At the HSE06 (partly with r2SCAN force constants) + T-matrix and Boltzmann transport level, Y on Si's site in 3C-SiC (space group F-43m) (charge +1, 2 unpaired electrons, no free-carrier scattering) (remark: the same calculation in r2SCAN missed its lab check on dopants that give free carriers; the defect's scattering is probably a little low; leaves out scattering by the defect's spin or reorientation; may not be converged in the phonon mesh; rough, as it's largely extrapolated to long waves; from a small supercell, whose images affect the defect strongly) shows a lattice part of the thermal conductivity at 300 K with 1 × 10²¹ defects per cm³ of 50.1 W/mK.